DFT results

At the r²SCAN level, AmB2H8 (Fdd2) shows an electron density-of-states effective mass of 0.35 m_0, a conduction-band effective DOS at 300 K of 5.3e+18 per cm³, an energy offset of the next same-spin conduction band of 0.56 eV, an energy distance to the bottom of the conduction band of opposite spin of 0.64 eV, an effective mass (holes) of 4.4 m_0 and a DOS effective mass m*_DOS (holes) of 2.5 m_0. According to r²SCAN, HgMgS2 (P-4m2) has an electron density-of-states effective mass of 0.19 m_0, a conduction-band effective DOS at 300 K of 2.1e+18 per cm³, an energy offset of the second conduction band from the first of 2.63 eV, an effective mass (holes) of 1.0 m_0, a DOS effective mass m*_DOS (holes) of 1.8 m_0 and an effective valence band density of states (300 K) of 6.1e+19 per cm³. According to r²SCAN, NaNO (P2_1/c) has an electron density-of-states effective mass of 8.3 m_0, a conduction-band effective DOS at 300 K of 6e+20 per cm³, an energy offset of the second conduction band from the first of 0.00 eV, an effective mass (holes) of 7.0 m_0, a DOS effective mass m*_DOS (holes) of 9.7 m_0 and an effective valence band density of states (300 K) of 7.6e+20 per cm³. At the r2SCAN+rVV10 level, C13H9Fe2NO6S (P-1) shows an electron density-of-states effective mass of 8.4 m_0, a conduction-band effective DOS at 300 K of 6.1e+20 per cm³, an energy offset of the second conduction band from the first of 0.00 eV, a DOS effective mass m*_DOS (holes) of 20 m_0, an effective valence band density of states (300 K) of 2.2e+21 per cm³ and a VB1–VB2 splitting of 0.03 eV. At the r2SCAN+rVV10 level, CsAs4O6Br (P6/mmm) shows an electron density-of-states effective mass of 0.48 m_0, a conduction-band effective DOS at 300 K of 8.3e+18 per cm³, an energy offset of the second conduction band from the first of 0.10 eV, an effective mass (holes) of 1.2 m_0, a DOS effective mass m*_DOS (holes) of 4.3 m_0 and an effective valence band density of states (300 K) of 2.2e+20 per cm³. At the r2SCAN+U level, Rb2UP2O8 (P-3) shows an electron density-of-states effective mass of 10 m_0, a conduction-band effective DOS at 300 K of 8.1e+20 per cm³, an energy offset of the next same-spin conduction band of 0.04 eV, an energy distance to the bottom of the conduction band of opposite spin of 0.77 eV, an effective mass (holes) of 29 m_0 and a DOS effective mass m*_DOS (holes) of 13 m_0. At the r2SCAN+rVV10 level, OsCs2BrCl5 (I4mm) shows an electron density-of-states effective mass of 5.6 m_0, a conduction-band effective DOS at 300 K of 3.4e+20 per cm³, an energy offset of the next same-spin conduction band of 0.01 eV, an effective mass (holes) of 4.3 m_0, a DOS effective mass m*_DOS (holes) of 4.1 m_0 and an effective valence band density of states (300 K) of 2e+20 per cm³. At the r²SCAN level, SrGeOS2 (P2_12_12_1) shows an electron density-of-states effective mass of 0.45 m_0, a conduction-band effective DOS at 300 K of 7.6e+18 per cm³, an energy offset of the second conduction band from the first of 0.42 eV, an effective mass (holes) of 2.9 m_0, a DOS effective mass m*_DOS (holes) of 2.6 m_0 and an effective valence band density of states (300 K) of 1.1e+20 per cm³. According to r²SCAN, CdZn3O4 (Pmn21) has an electron density-of-states effective mass of 0.16 m_0, a conduction-band effective DOS at 300 K of 1.6e+18 per cm³, an energy offset of the second conduction band from the first of 4.00 eV, an effective mass (holes) of 1.8 m_0, a DOS effective mass m*_DOS (holes) of 2.6 m_0 and an effective valence band density of states (300 K) of 1e+20 per cm³. At the r²SCAN level, ZrAsO4F (C2/m) shows an electron density-of-states effective mass of 2.0 m_0, a conduction-band effective DOS at 300 K of 7.2e+19 per cm³, an energy offset of the second conduction band from the first of 0.15 eV, an effective mass (holes) of 6.9 m_0, a DOS effective mass m*_DOS (holes) of 16 m_0 and an effective valence band density of states (300 K) of 1.5e+21 per cm³. At the r2SCAN+rVV10 level, Sn2CaBr6 (C2/m) shows an electron density-of-states effective mass of 0.73 m_0, a conduction-band effective DOS at 300 K of 1.5e+19 per cm³, an energy offset of the second conduction band from the first of 0.63 eV, an effective mass (holes) of 1.2 m_0, a DOS effective mass m*_DOS (holes) of 1.9 m_0 and an effective valence band density of states (300 K) of 6.5e+19 per cm³. At the r²SCAN level, PuYSrO6 (P-31c) shows an electron density-of-states effective mass of 12 m_0, a conduction-band effective DOS at 300 K of 1.1e+21 per cm³, an energy offset of the next same-spin conduction band of 0.00 eV, an energy distance to the bottom of the conduction band of opposite spin of 0.14 eV, an effective mass (holes) of 5.0 m_0 and a DOS effective mass m*_DOS (holes) of 3.5 m_0.